[transition-state theory on HSE06-D3(BJ)//r²SCAN+rVV10 with a CCSD(T) cluster correction] β-Si3N4(0001) with 6.0 NH2 and 6.0 NH per nm², reaction N-H* + SiH3Me → N-SiH2Me* + H2 (first ligand exchange), 1.50 nm² cell (remark: r2SCAN+rVV10 missed its lab check on barriers): log10(r/s⁻¹) per free site from the gas at 1 Torr and 100 °C = -14.5, log10(r/s⁻¹) per free site from the gas at 1 Torr and 200 °C = -11.0, log10(r/s⁻¹) per free site from the gas at 1 Torr and 300 °C = -8.8, log10(r/s⁻¹) per free site from the gas at 1 Torr and 400 °C = -7.1, log_10 k(100 °C) for barrier crossing by the adsorbed reactant (k in s⁻¹) = -8.8, log_10 k(200 °C) for barrier crossing by the adsorbed reactant (k in s⁻¹) = -4.6
[r²SCAN on HSE06 geometries] zircon (ZrSiO4), point defect Y(Zr), charge 0, spin 1/2, about C1 symmetry, nucleus: O with 1 Si at 1.66 Å and 2 Zr at 2.22 to 2.29 Å, 2.32 Å from the atom with the most spin (remark: the defect's images may have set the spin's place; in a test radical the isotropic part was over 25% off the all-electron value): a_iso(¹⁷O) = -58.6 MHz, A_dip(¹⁷O) (A∥ = A_iso + 2A_dip) = -52.3 MHz
[r²SCAN on HSE06 geometries] alpha-Al2O3 (R-3c), Zn on Al's site next to Zn on Al's site, charge 0, spin 1, about Ci symmetry, nucleus: O with 2 Al at 1.85 to 1.94 Å and 2 Zn at 1.98 to 2.16 Å, with the most spin, mean of 2 alike (remark: HSE06, which gave the structure, may spread the hole too far): ¹⁷O quadrupole coupling constant = -7.34 MHz, Voronoi atomic spin population ρ = 0.426 electrons
[DFT-PBEsol] BaTiO3 (perovskite, 8 f.u. cell, 6 Nd in place of Ba, 6 Al in place of Ti), one quasi-random cell, stress-free, space group Ama2 (remark: not checked against measurements; its symmetry isn't settled; one mode may be slightly unstable; a negative frequency is imaginary): lowest Γ-point optical phonon frequency (40-atom cell, no LO-TO splitting) = -16 cm⁻¹, maximum optical phonon frequency at Γ (40-atom cell, LO–TO splitting neglected) = 789 cm⁻¹
[PBEsol ΔSCF on r²SCAN+rVV10 geometries] clean (111) surface of platinum, surface Pt atom (bonded to 9 Pt, and to Cl of the adsorbate; 0.1 Å above the adsorbate-free surface's top heavy atom) beside reacted ClF3 (split into ClF (on Pt) and 2 × F (on Pt)), adsorbed at a surface density of 0.94 × 10¹⁴ per cm² (remark: its lab check passed, but had no case like this; other products may be lower): BE(Pt 4f7/2) relative to the Fermi edge with single-line experimental calibration = 71.19 eV, ΔEB(Pt 4f7/2) relative to the substrate line = 0.13 eV
[HSE06 on r²SCAN geometries] amorphous phase of In-Ga-Zn-O with 1:3:6 cation stoichiometry, Zn atom (bonded to 4 O; 3.54 Å from the defect) at an O vacancy (charge 0; the missing O was bonded to 4 Zn; nearest metals Zn at 1.6 Å, Zn at 1.8 Å, Zn at 1.9 Å, Zn at 2.6 Å and Ga at 3.5 Å) (remark: such values missed their lab check; a learned potential made the glass): C_Q (e²qQ/h) of ⁶⁷Zn = 19.5 MHz
[DFT (r2SCAN)] amorphous indium gallium oxide with an atomic In:Ga ratio of 1:5, Ga atom (bonded to 5 O; 3.05 Å from the defect) at an O vacancy holding one H (charge -1; as H on metal; the missing O was bonded to 3 Ga; nearest metals Ga at 1.6 Å, Ga at 1.8 Å, Ga at 2.5 Å, Ga at 3.4 Å and Ga at 3.6 Å) (remark: not checked against measurements; a learned potential made the glass; metals trap two of the electrons, and in HSE06 such forms are almost never as stable as charge +1; without the cell's charged background, about 0.2 eV higher per unit of positive charge; with the core hole its sign may differ): initial-state gallium 1s core-electron binding energy minus its mean value in the film without defects = 0.14 eV, initial-state Ga 1s core-level shift (CLS) from the same atom's binding energy in the pristine structure = -0.07 eV
[transition-state theory on rev-vdW-DF2//r²SCAN+rVV10] hexagonal La2O3(0001) hydroxylated to 10.0 OH/nm², reaction O-TaCl4* + H2O → O-TaCl3(OH)* + HCl (co-reactant's ligand exchange; following O-H* + TaCl5 → O-TaCl4* + HCl; the grafted Ta is bonded to two O of the surface; one surface proton has also moved), in-plane supercell area 1.20 nm² (remark: r2SCAN+rVV10 missed its lab check on barriers; a lower path may exist; the products lie above the transition state; the saddle may be that of another motion): base-10 logarithm of the rate constant (s⁻¹) at 300 °C, with the adsorbed state as the initial state = 8.7, base-10 logarithm of the rate constant (s⁻¹) at 400 °C, with the adsorbed state as the initial state = 9.5
[RPBE//rev-vdW-DF2] SiH3Cl* → SiH3* + Cl* step on a CoSi(100) slab with Co/Si termination and 0.6 iPr-dad per nm² already adsorbed, 1.56 nm² cell, iPr-dad: 1,4-diisopropyl-1,4-diazabutadiene (remark: the clean surface's value is doubtful; the clean surface's cell may differ in width): change in apparent activation energy relative to the clean surface, both measured from the gas phase = 0.08 eV
[HSE06 at r²SCAN's lattice] 4H-carborundum, (S(C)–v(Si)) defect complex, polytype 4H, total charge Q = -2, local symmetry Cs: mean S–Si distance (defect S to 3 Si neighbours) = 2.175 Å
[rev-vdW-DF2] bare Al(111), ordered monolayer of the amine C4H11N (R-NH2 → RNH2*, R = butyl), 4.84 molecules per nm², 1 per cell (remark: this kind of calculation missed its lab check; such tilts were far too large): tail tilt angle θ from the surface normal = 34 °
[r²SCAN+rVV10] antipolar orthorhombic Pbca ZrO2 with a thulium cation fraction of 12.5% and a compensating oxygen-vacancy concentration of 3.12% of O sites, unstressed, disorder represented by a single Zr28Tm4O62 quasirandom cell: average Bader charge of Tm = 2.21 e, average Bader charge of Zr = 2.68 e, average Bader charge of O = -1.35 e
[r²SCAN+rVV10] Q³ α-cristobalite SiO2(101) surface (4.9 SiOH nm⁻²), band of the Si-O stretch of OH bonded to Si (mixed with the bend of OH bonded to Si; motion of the slab's own bonds; the lower in wavenumber of 2 such; 2 modes per cell) at the reacting site before the step O-MoOCl3* + H2O → O-MoOCl2(OH)* + HCl (earlier: MoOCl4 binds at O-H and loses Cl as HCl), 1.6 nm² per periodic cell: bond length averaged over the stretching bonds = 1.632 Å, longitudinal interatomic force constant (Cartesian IFC) of the bond = 25.7 eV/Å²
[r²SCAN ΔSCF] monoclinic zirconium oxide, (Hf(Zr)–O(i)) defect complex, charge +2, atom: Zr with 8 O at 2.05 to 2.29 Å, 2.3 Å from the defect (remark: such values missed their lab check, which had only other elements): Zr 3d core-electron binding energy shift (ΔCEBE) relative to the pristine lattice = 0.63 eV, Zr 3d initial-state CLS vs. defect-free bulk = 0.64 eV, final-state term of the Zr 3d CLS (referenced to the defect-free bulk) = -0.01 eV
[r²SCAN+rVV10 + harmonic transition-state theory on rescaled r²SCAN geometries and vibrations] niobium mononitride (No. 187), oxygen interstitial migration, fastest diffusion direction [001], 1 bar O2, dilute limit assumed, compound formation neglected (remark: not checked against measurements; a lower path may have been missed): base-10 logarithm of the permeability in atoms per meter per second at 100 °C = -29.5, base-10 logarithm of the permeability in atoms per meter per second at 400 °C = -8.5, base-10 logarithm of the permeability in atoms per meter per second at 800 °C = 1.3
[LAK with a full core hole on r²SCAN geometries] amorphous phase of In-Ga-Zn-O with 1:4:1 cation stoichiometry, O atom (of a hydroxyl; neighbours Ga at 1.85 Å (which has 4 O), In at 2.11 Å (5 O); H at 1.020 Å; 1.02 Å from the defect) at interstitial H (charge +1; as a hydroxyl; nearest metals In at 2.4 Å, Ga at 2.5 Å, Ga at 2.6 Å, Ga at 2.8 Å and Ga at 3.0 Å), broadening = 1 eV, energy calibrated to expt. ZnO peak (remark: not checked against measurements; a learned potential made the glass): X-ray absorption cross-section σ at O K-edge peak 1 of 3 = 0.96 Mb, σ_peak (O K-edge, 2nd of 3 peaks) = 1.59 Mb, O K-edge absorption cross section at the 3rd of 3 peaks = 0.68 Mb